Compound; Space group; Case; Method; Remark; Result
the reaction CH* → C* + H* on Al-terminated Al3Ti(110) precovered with 10.7 C per nm²; -; 1.4 nm² cell; r²SCAN+rVV10//rev-vdW-DF2; "the same calculation in rev-vdW-DF2 missed its lab check on clean surfaces' barriers; the surface itself rearranges; the layer rearranges into a lower form than its reference; an adsorbed state may be short-lived; the layer has a lower arrangement that the search missed; counts from the reactant's rearranged layer; may include a further rebuilding of the surface"; Ea from the adsorbed reactant 1.41 eV
amorphous Ta2O5 with 4.7 OH per nm²; -; "reaction O-H* + O-Hf(C5H5)(NMe2)2* → (O)2Hf(C5H5)(NMe2)* + HNMe2 (later ligand exchange; following O-H* + HfCp(NMe2)3 → O-Hf(C5H5)(NMe2)2* + HNMe2; the grafted Hf is bonded to one O of the surface), 1.27 nm² cell"; RPBE//r²SCAN+rVV10; "not checked against measurements; one patch of a glass that a learned potential made; the starting surface has a lower form"; "energy of reaction including desorption of the gaseous product -0.87 eV; energy of reaction to the separated products at the best site found 0.17 eV; reaction energy with the products still adsorbed -0.94 eV; energy cost of releasing the product molecule from the surface into the gas phase 0.08 eV"
perovskite BaZrO3 with 1 Zr vacancy and 2 O vacancies in 8 formula units; -; lowest arrangement found, stress-free, space group Pm, pseudocubic axes a ≤ b ≤ c; DFT (PBEsol); "not checked against measurements; the cell is polar, so this may be a frozen ferroelectric's response; its symmetry isn't settled; includes local shifts around the defects"; ionic polarization calculated from formal charges 11.3 μC cm⁻²
the reaction Si3H8* → SiH3SiHSiH3* + H* on Si-terminated tetragonal WSi2(112) precovered with 8.0 Cl per nm²; -; 1.24 nm² cell; harmonic transition-state theory on optB88-vdW//rev-vdW-DF2; "the same calculation in rev-vdW-DF2 missed its lab check on clean surfaces' barriers; the layer has a lower arrangement that the search missed; the surface itself rearranges; counts from the reactant's rearranged layer; the top may be too high, as its layer is in a higher form than the reactant's; may include a further rebuilding of the surface"; log10(reaction probability per collision from the gas) at 300 °C, site blocking by the layer ignored -14.3
HfO2; Pca21; N on O's site next to Sc on Hf's site, charge +1, spin 1/2, on the O site with 3 Hf at a mean 2.10 Å, about C1 symmetry, nucleus: Sc with 6 O at 1.99 to 2.27 Å and 1 N at 2.08 Å, part of the defect, 2.08 Å from the atom with the most spin; r²SCAN on HSE06 geometries; the electron may be partly the host's own; N↑ − N↓ in the atom's Voronoi cell 0.000 electrons
amorphous In-Ga-Zn oxide (In:Ga:Zn = 3:2:1); -; In atom (bonded to 5 O at 2.06 to 2.46 Å), defect-free, quenched sample 8; HSE06 on r²SCAN geometries; "such values missed their lab check, which had only other elements; a learned potential made the glass"; ¹¹⁵In NMR quadrupolar coupling parameter C_Q -313 MHz
the reaction N2H4* → 2 NH2* on Rh(111) precovered with 1.9 (Cp) per nm²; -; 1.57 nm² cell; rev-vdW-DF2; not checked against measurements; ΔrE for separately adsorbed species -1.32 eV
zirconium mononitride (ZrN); No. 225; (110)[001] shear loading, all other σij = 0; DFT (r2SCAN); "this method missed its lab check; in r2SCAN an instability sets in before the peak"; "ideal shear strength (ISS) taken as the first peak in true stress 51.7 GPa; ideal-strength-to-shear-modulus ratio 0.409"
rhombohedral LAO; -; Ca on the La site neighboring N on the O site, charge +2, atom: N with 2 O at 1.51 Å, 1 Al at 1.84 Å, 1 Ca at 2.29 Å and 3 La at 3.17 to 3.24 Å, part of the defect; DFT (r2SCAN); -; ground-state partial charge on nitrogen from Bader analysis -0.43 e
interstitial H near the interface of amorphous HfO2 on monolayer WSe2; -; 5.3 Å into the amorphous HfO2 from interface 1, bonded to 1 O at charge +1, bonded to 3 Hf at charge -1, Fermi level at the VBM of monolayer WSe2, against H2 molecules; HSE06+D3(BJ); "one site in one model; not checked against measurements"; "formation energy (q = 0) 2.53 eV; formation energy (q = -1) 2.28 eV"
Be+Si co-substituted AlN in the zinc blende structure (cation site fractions: Be 8.33%, Si 8.33%); -; fully relaxed, single Al40Be4Si4N48 SQS; r²SCAN+rVV10; -; "effective coordination number (ECN) of Al 4.0; average first-shell bond length of Al 1.883 Å; effective coordination number (ECN) of Si 3.9; average first-shell bond length of Si 1.768 Å; effective coordination number (ECN) of Be 3.9; average first-shell bond length of Be 1.813 Å"
bilayer of H-MoSTe (S-Mo-Te from the bottom) in AbA CbC stacking; -; stacking written from the bottom layer up, anion sites capitalized; rev-vdW-DF2 with spin-orbit coupling; "not checked against measurements; rough, as the gap is nearly or fully closed"; theoretical energy band gap 0.04 eV